Calculated properties

r2SCAN meta-GGA gives rhombohedral ordered AlAs0.5Sb0.5 in R3m (ε_[11-20] = +1%, uniaxial) (remark: without LO-TO splitting) a top zone-centre optical mode of 360 cm^-1.

PET-OMat-S (machine-learned potential) gives monoclinic Ti7MnGe4 in C2/m an atomic volume of 16 A^3/atom.